VFe4Pd5 (space group P4/mmm) was studied in DFT-r2SCAN, where its orbital-resolved DOS at EF for V 3d (eV⁻¹ per V atom) equals 1.55, its orbital-resolved DOS at EF for Fe 3d (eV⁻¹ per Fe atom) equals 0.79 and its orbital-resolved DOS at EF for Pd 4d (eV⁻¹ per Pd atom) equals 0.22.
Ti5Nb (space group Amm2) was studied in DFT-r2SCAN, where its orbital-resolved DOS at EF for Ti 3d (eV⁻¹ per Ti atom) equals 0.95 and its orbital-resolved DOS at EF for Nb 4d (eV⁻¹ per Nb atom) equals 0.73.
Within DFT-r2SCAN, YZrRu2 (space group P4/mmm) is found to have an orbital-resolved DOS at EF for Y 4d (eV⁻¹ per Y atom) of 0.22, an orbital-resolved DOS at EF for Zr 4d (eV⁻¹ per Zr atom) of 0.29 and an orbital-resolved DOS at EF for Ru 4d (eV⁻¹ per Ru atom) of 0.30.
Pd5ZnAl2 (space group I4/mmm) was studied in DFT-r2SCAN, where its orbital-resolved DOS at EF for Pd 4d (eV⁻¹ per Pd atom) equals 0.25, its orbital-resolved DOS at EF for Zn 3d (eV⁻¹ per Zn atom) equals 0.006 and its orbital-resolved DOS at EF for Al 3p (eV⁻¹ per Al atom) equals 0.38.
LaRhSi2 (space group P21/m) was studied in DFT-r2SCAN, where its orbital-resolved DOS at EF for La 5d (eV⁻¹ per La atom) equals 0.80, its orbital-resolved DOS at EF for La 4f (eV⁻¹ per La atom) equals 0.11, its orbital-resolved DOS at EF for Rh 4d (eV⁻¹ per Rh atom) equals 0.78 and its orbital-resolved DOS at EF for Si 3p (eV⁻¹ per Si atom) equals 0.37.
Within DFT-r2SCAN, Ca3NiGa3 (space group C2/m) is found to have an orbital-resolved DOS at EF for Ca 3d (eV⁻¹ per Ca atom) of 0.36, an orbital-resolved DOS at EF for Ni 3d (eV⁻¹ per Ni atom) of 0.45, an orbital-resolved DOS at EF for Ga 4s (eV⁻¹ per Ga atom) of 0.031 and an orbital-resolved DOS at EF for Ga 4p (eV⁻¹ per Ga atom) of 0.61.
Within DFT-r2SCAN, YMgZn3 (space group Cmcm) is found to have an orbital-resolved DOS at EF for Y 4d (eV⁻¹ per Y atom) of 1.07 and an orbital-resolved DOS at EF for Zn 3d (eV⁻¹ per Zn atom) of 0.010.
Ag5AuZn6 (space group Immm) was studied in DFT-r2SCAN, where its orbital-resolved DOS at EF for Ag 4d (eV⁻¹ per Ag atom) equals 0.032, its orbital-resolved DOS at EF for Au 5d (eV⁻¹ per Au atom) equals 0.054 and its orbital-resolved DOS at EF for Zn 3d (eV⁻¹ per Zn atom) equals 0.004.
Within DFT-r2SCAN, Mg3In2Sn2 (space group C2/m) is found to have an orbital-resolved DOS at EF for In 5s (eV⁻¹ per In atom) of 0.13, an orbital-resolved DOS at EF for In 5p (eV⁻¹ per In atom) of 0.32, an orbital-resolved DOS at EF for Sn 5s (eV⁻¹ per Sn atom) of 0.035 and an orbital-resolved DOS at EF for Sn 5p (eV⁻¹ per Sn atom) of 0.49.
RhPt5B3 (space group C2/m) was studied in DFT-r2SCAN, where its orbital-resolved DOS at EF for Rh 4d (eV⁻¹ per Rh atom) equals 0.40, its orbital-resolved DOS at EF for Pt 5d (eV⁻¹ per Pt atom) equals 0.19 and its orbital-resolved DOS at EF for B 2p (eV⁻¹ per B atom) equals 0.12.
Within r2SCAN+rVV10, Mn2RhS6 (space group C2/m) is found to have an orbital-resolved DOS at EF for Mn 3d (eV⁻¹ per Mn atom) of 0.063, an orbital-resolved DOS at EF for Rh 4d (eV⁻¹ per Rh atom) of 0.68 and an orbital-resolved DOS at EF for S 3p (eV⁻¹ per S atom) of 0.46.
Within DFT-r2SCAN, La5Pb3I (space group P63/mcm) is found to have an orbital-resolved DOS at EF for La 5d (eV⁻¹ per La atom) of 0.63, an orbital-resolved DOS at EF for La 4f (eV⁻¹ per La atom) of 0.053, an orbital-resolved DOS at EF for Pb 6s (eV⁻¹ per Pb atom) of 0.003, an orbital-resolved DOS at EF for Pb 6p (eV⁻¹ per Pb atom) of 0.11 and an orbital-resolved DOS at EF for I 5p (eV⁻¹ per I atom) of 0.021.
Within DFT-r2SCAN, MgNbRh2 (space group I4/mmm) is found to have an orbital-resolved DOS at EF for Nb 4d (eV⁻¹ per Nb atom) of 0.61 and an orbital-resolved DOS at EF for Rh 4d (eV⁻¹ per Rh atom) of 0.31.
Within DFT-r2SCAN, Y2GaAl3 (space group Pmm2) is found to have an orbital-resolved DOS at EF for Y 4d (eV⁻¹ per Y atom) of 0.64, an orbital-resolved DOS at EF for Ga 4s (eV⁻¹ per Ga atom) of 0.020, an orbital-resolved DOS at EF for Ga 4p (eV⁻¹ per Ga atom) of 0.21 and an orbital-resolved DOS at EF for Al 3p (eV⁻¹ per Al atom) of 0.20.
Within DFT-r2SCAN, Sc3MnAl3Sn2 (space group P-62m) is found to have an orbital-resolved DOS at EF for Sc 3d (eV⁻¹ per Sc atom) of 0.75, an orbital-resolved DOS at EF for Mn 3d (eV⁻¹ per Mn atom) of 1.12, an orbital-resolved DOS at EF for Al 3p (eV⁻¹ per Al atom) of 0.13, an orbital-resolved DOS at EF for Sn 5s (eV⁻¹ per Sn atom) of 0.010 and an orbital-resolved DOS at EF for Sn 5p (eV⁻¹ per Sn atom) of 0.22.
La3Pt3Al8 (space group C2/m) was studied in DFT-r2SCAN, where its orbital-resolved DOS at EF for La 5d (eV⁻¹ per La atom) equals 0.68, its orbital-resolved DOS at EF for La 4f (eV⁻¹ per La atom) equals 0.086, its orbital-resolved DOS at EF for Pt 5d (eV⁻¹ per Pt atom) equals 0.20 and its orbital-resolved DOS at EF for Al 3p (eV⁻¹ per Al atom) equals 0.32.
Ta4Mn3Ru (space group Pmmm) was studied in DFT-r2SCAN, where its orbital-resolved DOS at EF for Ta 5d (eV⁻¹ per Ta atom) equals 0.23, its orbital-resolved DOS at EF for Mn 3d (eV⁻¹ per Mn atom) equals 0.23 and its orbital-resolved DOS at EF for Ru 4d (eV⁻¹ per Ru atom) equals 0.20.
Within DFT-r2SCAN, NbVWMo2 (space group P21/m) is found to have an orbital-resolved DOS at EF for Nb 4d (eV⁻¹ per Nb atom) of 0.39, an orbital-resolved DOS at EF for V 3d (eV⁻¹ per V atom) of 0.71, an orbital-resolved DOS at EF for W 5d (eV⁻¹ per W atom) of 0.32 and an orbital-resolved DOS at EF for Mo 4d (eV⁻¹ per Mo atom) of 0.34.
CoRuSi (space group P4/nmm) was studied in DFT-r2SCAN, where its orbital-resolved DOS at EF for Co 3d (eV⁻¹ per Co atom) equals 0.90, its orbital-resolved DOS at EF for Ru 4d (eV⁻¹ per Ru atom) equals 0.83 and its orbital-resolved DOS at EF for Si 3p (eV⁻¹ per Si atom) equals 0.18.
CaFeSi3 (space group I4mm) was studied in DFT-r2SCAN, where its orbital-resolved DOS at EF for Ca 3d (eV⁻¹ per Ca atom) equals 0.28, its orbital-resolved DOS at EF for Fe 3d (eV⁻¹ per Fe atom) equals 1.14 and its orbital-resolved DOS at EF for Si 3p (eV⁻¹ per Si atom) equals 0.25.
Fe5GeB2 (space group I4/mcm) was studied in DFT-r2SCAN, where its orbital-resolved DOS at EF for Fe 3d (eV⁻¹ per Fe atom) equals 0.61, its orbital-resolved DOS at EF for Ge 4s (eV⁻¹ per Ge atom) equals 0.028, its orbital-resolved DOS at EF for Ge 4p (eV⁻¹ per Ge atom) equals 0.15 and its orbital-resolved DOS at EF for B 2p (eV⁻¹ per B atom) equals 0.16.
Within DFT-r2SCAN, ordered YTe0.25S0.75 (space group P63/mmc) is found to have an orbital-resolved DOS at EF for Y 4d (eV⁻¹ per Y atom) of 0.57, an orbital-resolved DOS at EF for Te 5s (eV⁻¹ per Te atom) of 0.006, an orbital-resolved DOS at EF for Te 5p (eV⁻¹ per Te atom) of 0.045 and an orbital-resolved DOS at EF for S 3p (eV⁻¹ per S atom) of 0.046.
ScPd6Tl (space group P4/mmm) was studied in DFT-r2SCAN, where its orbital-resolved DOS at EF for Sc 3d (eV⁻¹ per Sc atom) equals 0.21, its orbital-resolved DOS at EF for Pd 4d (eV⁻¹ per Pd atom) equals 0.56, its orbital-resolved DOS at EF for Tl 6s (eV⁻¹ per Tl atom) equals 0.11 and its orbital-resolved DOS at EF for Tl 6p (eV⁻¹ per Tl atom) equals 0.11.
Within DFT-r2SCAN, Pd3Pt2 (space group I4/mmm) is found to have an orbital-resolved DOS at EF for Pd 4d (eV⁻¹ per Pd atom) of 1.36 and an orbital-resolved DOS at EF for Pt 5d (eV⁻¹ per Pt atom) of 1.45.
Within DFT-r2SCAN, Ca2Mg5Zn4 (space group Immm) is found to have an orbital-resolved DOS at EF for Ca 3d (eV⁻¹ per Ca atom) of 0.66 and an orbital-resolved DOS at EF for Zn 3d (eV⁻¹ per Zn atom) of 0.005.
Fe3Co4Ga (space group P4/mmm) was studied in DFT-r2SCAN, where its orbital-resolved DOS at EF for Fe 3d (eV⁻¹ per Fe atom) equals 0.090, its orbital-resolved DOS at EF for Co 3d (eV⁻¹ per Co atom) equals 0.097, its orbital-resolved DOS at EF for Ga 4s (eV⁻¹ per Ga atom) equals 0.046 and its orbital-resolved DOS at EF for Ga 4p (eV⁻¹ per Ga atom) equals 0.21.
Within DFT-r2SCAN, Ti3Ni2Si4 (space group C2/m) is found to have an orbital-resolved DOS at EF for Ti 3d (eV⁻¹ per Ti atom) of 0.90, an orbital-resolved DOS at EF for Ni 3d (eV⁻¹ per Ni atom) of 0.29 and an orbital-resolved DOS at EF for Si 3p (eV⁻¹ per Si atom) of 0.091.
Within DFT-r2SCAN, Zr2Pt (space group Pnma) is found to have an orbital-resolved DOS at EF for Zr 4d (eV⁻¹ per Zr atom) of 0.97 and an orbital-resolved DOS at EF for Pt 5d (eV⁻¹ per Pt atom) of 0.21.
Within DFT-r2SCAN, ZrCoAl3 (space group Pnma) is found to have an orbital-resolved DOS at EF for Zr 4d (eV⁻¹ per Zr atom) of 1.21, an orbital-resolved DOS at EF for Co 3d (eV⁻¹ per Co atom) of 0.87 and an orbital-resolved DOS at EF for Al 3p (eV⁻¹ per Al atom) of 0.22.
AcPd3Au2 (space group P6/mmm) was studied in DFT-r2SCAN, where its orbital-resolved DOS at EF for Ac 6d (eV⁻¹ per Ac atom) equals 0.43, its orbital-resolved DOS at EF for Ac 5f (eV⁻¹ per Ac atom) equals 0.055, its orbital-resolved DOS at EF for Pd 4d (eV⁻¹ per Pd atom) equals 0.26 and its orbital-resolved DOS at EF for Au 5d (eV⁻¹ per Au atom) equals 0.063.
Within r2SCAN+rVV10, K2Pa2USe6 (space group C2/m) is found to have an orbital-resolved DOS at EF for Pa 6d (eV⁻¹ per Pa atom) of 0.28, an orbital-resolved DOS at EF for Pa 5f (eV⁻¹ per Pa atom) of 0.74, an orbital-resolved DOS at EF for U 6d (eV⁻¹ per U atom) of 0.14, an orbital-resolved DOS at EF for U 5f (eV⁻¹ per U atom) of 0.10 and an orbital-resolved DOS at EF for Se 4p (eV⁻¹ per Se atom) of 0.021.
Within DFT-r2SCAN, Ti2Ga2Al (space group P4/m) is found to have an orbital-resolved DOS at EF for Ti 3d (eV⁻¹ per Ti atom) of 1.07, an orbital-resolved DOS at EF for Ga 4s (eV⁻¹ per Ga atom) of 0.014, an orbital-resolved DOS at EF for Ga 4p (eV⁻¹ per Ga atom) of 0.14 and an orbital-resolved DOS at EF for Al 3p (eV⁻¹ per Al atom) of 0.17.